Simulation summary

| Formula | Symmetry | Case | Method | Remark | Result |
|---|---|---|---|---|---|
| alpha-Al2O3 | R-3c | V on Al's site, neutral, 2 unpaired electrons, 1e20 defects/cm³ | HSE06 (partly with r2SCAN force constants) + T-matrix and Boltzmann transport | the same calculation in r2SCAN missed its lab check; leaves out scattering by the defect's spin or reorientation | mean defect scattering rate of 2 THz phonons 0.14 ns⁻¹; mean defect scattering rate of 3 THz phonons 0.76 ns⁻¹; mean defect scattering rate of 4 THz phonons 2.9 ns⁻¹; mean defect scattering rate of 6 THz phonons 32 ns⁻¹; mean defect scattering rate of 8 THz phonons 68 ns⁻¹; mean defect scattering rate of 12 THz phonons 62 ns⁻¹ |
| amorphous indium-gallium oxide (1:2 In:Ga) | - | O atom (neighbours Ga at 1.83 Å (which has 4 O), Ga at 1.86 Å (4 O), In at 2.17 Å (5 O); 2.64 Å from the defect) at an O vacancy (charge 0; the missing O was bonded to 2 In and 2 Ga; nearest metals Ga at 1.5 Å, In at 1.8 Å, In at 2.2 Å, Ga at 2.5 Å and Ga at 3.7 Å) | r2SCAN ΔSCF | not checked against measurements; a learned potential made the glass | O 1s chemical shift in binding energy, referenced to the average of all O sites in the defect-free film 0.84 eV |
| hexagonal lanthanum sesquioxide | - | aluminum–nitrogen defect pair (Al_La–N_O), charge 0, spin 1/2, on the O site with 6 La at a mean 2.73 Å, about Cs symmetry, nucleus: O with 4 La at 2.36 to 2.48 Å, 4.75 Å from the atom with the most spin | r2SCAN on HSE06 geometries | this charge is never the stable one | ¹⁷O quadrupole coupling constant -0.57 MHz; spin-up minus spin-down electron count in the atom's Voronoi cell 0.023 electrons |
| adsorbate-free Mo(110) | - | band of the antisymmetric C-H stretch of CH3 bonded to three Mo (one mode per cell) at the reacting site after the step GaMe3 → GaMe2* + Me*, lateral cell size 1.1 nm² | DFT-PBEsol | such values missed their lab check in r2SCAN+rVV10; the product may have lower forms | vibrational frequency in the harmonic approximation 2676 1/cm |
| wurtzite GaN | P63mc | B on Ga's site next to interstitial Ga, charge 0, Cs symmetry, local vibrational mode: the 3rd highest of 4, in a phonon gap | DFT-r2SCAN | its lab check passed, but had no case like this | ¹¹B→¹⁰B isotope shift of the harmonic frequency for the defect's B atom 5.4 1/cm; harmonic wavenumber shift Δν for ¹⁵N-for-¹⁴N substitution at one nitrogen atom 1.32 Å from the defect's boron -6.0 1/cm |
| perovskite polymorph of GdScO3 | - | (111) film at 0% biaxial strain, space group Pnma, pseudocubic axes a ≤ b ≤ c | DFT (LDA) | not checked against measurements; functionals give different space groups | unit-cell dimension a 3.867 Å; cell parameter along the b axis 3.942 Å; lattice parameter c 3.942 Å; V/f.u. 60.09 Å³; mean interoctahedral B–X–B bond angle 141.3 deg; maximum deviation of the cell angles from 90° 1.1 deg |
| amorphous In-Ga oxide (In:Ga = 1:1) | - | In atom (bonded to 6 O at 2.09 to 2.29 Å), defect-free, quenched sample 8 | LAK on r2SCAN geometries | such values missed their lab check, which had only other elements; a learned potential made the glass | ¹¹⁵In NQCC (C_Q) -135 MHz |
| reaction 7 Al(CH3CH(CH2)CH3)3(g) + ZrBr4(g) → ZrAl3(s) + 4 Al(CH3CH(CH2)CH3)2Br(g) + 13 CH3C(CH2)CH3(g) + 13/2 H2(g) | - | - | optB88-vdW//rev-vdW-DF2 | this method missed its lab check, putting depositions too far uphill | electronic energy change of the reaction, ΔE 8.39 eV; reaction Gibbs energy at 200 °C with all gaseous species at partial pressures of 1 bar -4.45 eV; reaction Gibbs energy at 300 °C with all gaseous species at partial pressures of 1 bar -6.74 eV; reaction Gibbs energy at 400 °C with all gaseous species at partial pressures of 1 bar -9.04 eV |
| P replacing Si at the coincidence heterointerface of the tetragonal polymorph of WSi2, (110) face, and the Ta-terminated (0001) face of WC-prototype TaN | - | one solute atom per 0.71 nm², with TaN strained 3.1% and 2.3% to fit a 4:9 surface-cell match at 0.2° rotation | DFT-PBEsol | not checked against measurements; an idealized interface, with no sites tried inside the TaN | min E_seg vs. substitutional solute in bulk WSi2 (E_seg < 0: segregation favored) -0.59 eV |
| monoclinic hafnium(IV) oxide | - | carbon–tin defect pair (C_O–Sn_Hf), 3-fold Hf-coordinated O site, mean distance 2.08 Å, total magnetic moment 2 μB for q = 0 and 1 μB for q = -1, metastable configuration for q = -1 | DD-r2SCAN | one charge is never the lowest (negative U); the spin is unsure; such values missed their lab check | photoluminescence linewidth at 0 K for recombination of a conduction-band electron with the defect in charge state 0 0.53 eV |
| reactant complex of the gas-phase reaction MoCp2 + Si(OOH)(OSiH3)3 → MoH(OOSi(OSiH3)3)Cp2 | - | triplet; second reactant: a molecular model of a hydroperoxide; surface modeled: silica | PBE0-D3(BJ)//ωB97X-D3(BJ) | not checked against measurements | enthalpy relative to the separated reactants at 298 K -47.8 kJ mol⁻¹ |
| Ru2Al3 | I4/mmm | B migration by the interstitial mechanism, in the slowest direction, along [001] | PBEsol + harmonic transition-state theory on rescaled r2SCAN geometries and vibrations | not checked against measurements | log₁₀ D (D in m²/s) at 100 °C -34.7; log₁₀ D (D in m²/s) at 400 °C -21.6; log₁₀ D (D in m²/s) at 800 °C -15.6; diffusion activation energy Q (from the slope of the Arrhenius plot at 400 °C) 2.16 eV; log10 of the diffusion pre-exponential factor D0 (m²/s) at 400 °C -5.5 |
| Ru | P63/mmc | Mg-O pair (Mg on Ru's site and interstitial O), 96-site supercell | RPBE on rescaled r2SCAN geometries | not checked against measurements | binding energy of the lowest-energy configuration found (positive = attractive) 1.017 eV |
| (2×1)-reconstructed Si(100) surface with each dimer atom capped by one H | - | Mn atom (in C5H5Mn; bonded to 5 C, and to Si of the surface) of the adsorbed product of the step Si-H* + MnCp2 → Si-Mn(C5H5)* + CpH, adsorbate coverage of 0.85 per nm² | HSE06 ΔSCF on r2SCAN+rVV10 geometries | its lab check passed, but had no case like this; its calibration, in a metal, may not carry over; the product may have lower forms; less sure, as electrons probably drifted into a level that the hole pulls down; about the mean of a spin-split line; less sure for a transition metal in a compound | EB(Mn 2p3/2) (adsorbate-free surface E_vac = 0, calibrated to one experimental line) 645.58 eV |
| the gas-phase protolysis SiH2Cl2 + CH3C(O)OH → SiH2ClOC(CH3)(O) + HCl | - | - | transition-state theory with Eckart tunneling on ωB97M-V//ωB97X-D3(BJ) | this method missed its lab check on rates | log10 of the reaction efficiency k/k_coll at 100 °C in the high-pressure limit -12.7; log10 of the reaction efficiency k/k_coll at 200 °C in the high-pressure limit -11.3; log10 of the reaction efficiency k/k_coll at 300 °C in the high-pressure limit -10.3; log10 of the reaction efficiency k/k_coll at 400 °C in the high-pressure limit -9.6 |
| wet-etch step in which H3PO4 in water breaks the Zr-O bond of the ZrO2 cluster model Zr(OH)3-OZr(OH)3 | - | 1 further explicit water, [etchant] = 1 M, path with the metal binding the incoming group first | LC-ωPBE-D3(BJ)/SMD//B3LYP-D4 | this method missed its lab check; the metal has fewer neighbors than in many solids, so may react far more easily than its film; the metal may hold too few waters; ωB97M-V's barriers on metals are below measured ones; forms with a further bridge, which can be much lower, were left out | Gibbs free energy of activation ΔG‡ at 25 °C for the greatest climb from the reactants or any previously reached minimum (whether or not on the path) 52.4 kJ mol⁻¹; log10 of the reaction rate per bond in 1/s from the Eyring equation at 25 °C with 1 M etchant 3.6 |
| bare C54-TiSi2(001) | - | P atom (bonded to 2 Si and 2 Ti of the surface) of reacted PCl3 (split into P (on Si and Ti) and 3 × Cl (on Ti)), coverage 0.64 per nm² | r2SCAN+rVV10 | the thin slab distorts; the surface is metastable, as it has a lower form; other products may be lower | d(P–Si_surf) 2.22 Å; shortest P–Ti bond length to the surface 2.63 Å; max. P-Ti bond length (adsorbate-substrate) 2.88 Å; z − z(top heavy atom of the adsorbate-free surface) 1.5 Å |
| bare rutile SnO2(110) slab | - | etch step *SnBr + HBr(g) → *SnBr-Br + H (on 1 O) (HBr splitting its H-Br bond; once the site has reacted with 1 HBr), periodic slab with a lateral area of 1.29 nm² | HSE06-D3(BJ)//r2SCAN+rVV10 | not checked against measurements; sensitive to the slab's thickness | ΔE_ads prior to reaction (< 0 when bound) -0.45 eV |
| ZrO2 (polar orthorhombic, No. 29) doped with Ge and Sn on 3.12% and 3.12% of the cation sites respectively | - | zero stress, single Zr30GeSnO64 SQS, homogeneous polarization switching via Pbcm, O ions crossing the cation planes | DFT-r2SCAN | not checked against measurements | polarization switching barrier 151.5 meV per formula unit; E_reversed − E_initial (dopants fixed in place) 1.2 meV per formula unit; Ps along c (ΔP/2) 74.8 μC cm⁻² |
| aqueous cleavage of the Ti-N bond of Ti(OOH)(OH)2-NHTi(OH)3 (a cluster model of titanium nitride in peroxide) by water | - | neat H₂O, hydrolytic route, 3 added explicit H₂O | r2SCAN-D4/SMD//B3LYP-D4 | this method missed its lab check; the change with temperature is unreliable; the metal has fewer neighbors than in many solids, so may react far more easily than its film; the metal may hold too few waters; ωB97M-V's barriers on metals are below measured ones; forms with a further bridge, which can be much lower, were left out | base-10 logarithm of the per-bond Eyring rate (s⁻¹) in neat water at 80 °C 10.5 |
| vapor-phase conversion of B(CH3)3 and SiCl(CH3)3 into BCl(CH3)2 and Si(CH3)4 by exchange of ligands | - | - | PW6B95-D3(BJ)//ωB97X-D3(BJ) | not checked against measurements | 298 K activation enthalpy for the singlet channel measured from the separated-reactant asymptote 175.6 kJ mol⁻¹ |
| Hf0.5Zr0.5O2 (polar orthorhombic Pca2₁) doped with Ag on 6.25% of the cation sublattice and charge-balanced by vacancies on 4.69% of O sites | - | fully relaxed, single Hf15Zr15Ag2O61 SQS | DFT-PBEsol | - | mean static dielectric constant at fixed strain 26.5; clamped static relative permittivity along a (long axis) 22.4; static dielectric constant along b at fixed strain 26.3; εc at fixed strain (static, polar axis) 30.9 |
| amorphous In-Ga-Zn-O (In:Ga:Zn = 2:1:3) | - | O atom (bonded to 1 In, 1 Ga and 1 Zn; 2.98 Å from the defect) (the lower in coupling of 2 such) at an O vacancy (charge 0; the missing O was bonded to 3 In and 1 Zn; nearest metals Zn at 1.9 Å, In at 1.9 Å, In at 2.1 Å, In at 2.3 Å and Ga at 3.3 Å) | HSE06 on r2SCAN geometries | such values missed their lab check; a learned potential made the glass | electric quadrupole coupling constant C_Q of the O-17 nucleus 5.04 MHz |
| a-Hf2Si2O5N2 | - | reaction Hf-O + H2 → Hf-H + H-O of one molecule with one Hf-O bond, at one 2.11 Å bond picked for a low product, with the attacked Hf bonded to 4 O and 2 N, and the leaving O to 3 Hf at angles of 91° and 122° to the bond | r2SCAN+rVV10 | a learned potential made the glass; other bonds change too | reaction-energy zero-point correction ΔZPE (free gas and pristine glass as reference) 0.24 eV |
| amorphous In-Ga-Zn-O (In:Ga:Zn = 10:1:1) | - | O atom (bonded to 3 In; 2.57 Å from the defect) at an O vacancy holding two H (charge 0; as two H on metals; the missing O was bonded to 3 In and 1 Ga; nearest metals Ga at 1.8 Å, In at 2.3 Å, In at 2.4 Å, In at 2.5 Å and In at 3.6 Å) | LAK on r2SCAN geometries | such values missed their lab check; a learned potential made the glass; includes a lasting rearrangement of the glass | electric quadrupole coupling constant C_Q of the O-17 nucleus 4.25 MHz |
| tetragonal tungsten silicide (WSi2) | #139 | 0.2 at% Si above stoichiometry | PBEsol + transition-state theory with r2SCAN vibrations | the same calculation in r2SCAN missed its lab check on diffusion in compounds; a lower path may exist; may not be converged with the cell's size | activation energy for net-transport (non-tracer) diffusion of W along the c axis at 300 °C 7.41 eV; log₁₀ of the c-axis W diffusivity for net mass transport (not the tracer diffusivity) in cm²/s at 100 °C -100.0; log₁₀ of the c-axis W diffusivity for net mass transport (not the tracer diffusivity) in cm²/s at 300 °C -65.3; log₁₀ of the c-axis W diffusivity for net mass transport (not the tracer diffusivity) in cm²/s at 400 °C -55.6 |
| clean GaAs(111)B-2×2 | - | reaction GaCl3(g) → GaCl2* + Cl* (dissociative adsorption) at two atoms of one trimer (bare As and bare As), 1.66 nm² cell | HSE06-D3(BJ)//r2SCAN+rVV10 | not checked against measurements | adsorption energy of the reactant before it reacts (negative values mean binding) -1.12 eV; E(product) − E(separated reactants) -0.64 eV |
| polar orthorhombic (Pca21) HfO2 with Sr on 3.12% of the cation sites and W on 3.12% of the cation sites | - | stress-free, one quasi-random Hf30SrWO64 cell, uniform polarization reversal through the tetragonal structure | r2SCAN+rVV10 | the tetragonal structure is distorted | mean distance moved by the anions relative to the cations 0.568 Å; effective anion charge averaged over the switching path -1.95 e |
| reaction Ru(CO)4* → Ru(CO)3* + CO* on Ru/Si-terminated CsCl-type RuSi(110) precovered with 5.1 Cl per nm² | - | simulation cell of 0.97 nm² in the surface plane | r2SCAN+rVV10//rev-vdW-DF2 | the same calculation in rev-vdW-DF2 missed its lab check on clean surfaces' barriers; the barrier may be too high, as the path starts above the reactants' lowest state; the saddle has no imaginary mode on a rigid slab; the layer rearranges into a higher form than its reference, and a lower one may exist; the clean surface's value is doubtful | ETS(covered) − ETS(clean), both relative to the gas phase 0.72 eV |
| SiO2 on GaN(1-100) | - | N atom (bonded to 1 Si at 1.78 Å and 3 Ga at 1.89 to 1.99 Å; 1.9 Å from the defect's centre; 0.9 Å into the GaN from the interface) at a Ga dangling bond (backed by three N) (charge +1; 1.0 Å into the GaN from the interface) in a stack | HSE06 ΔSCF | atoms' shifts narrowly missed their lab check; one small model of the interface | N 1s BE shift (reference: mean line position inside defect-free GaN) 1.11 eV |
| trigonal Cu2Al3 | #164 | freestanding NW (wire axis ∥ [2-1-10], D = 1.06 nm), 25 atoms per unit cell, composition Al15Cu10, competing nonmagnetic solution | DFT-r2SCAN | not relaxed again in its lowest spin state; the magnetic state may be spurious | ΔE per 25-atom cell with respect to the magnetic configuration with moments of up to 0.08 μB totalling 0.03 μB 0.039 eV |
| oxygen substituting for carbon with added hydrogen close to the interface of SiO2 with the (0001) and (000-1) faces of 4H-SiC | - | 4.2 Å deep in 4H-SiC, interface 1, Si-face (0001) 4H-SiC/SiO2 | DFT-HSE06 | one site in one model | net spin magnetic moment in charge state -1 0.00 μB |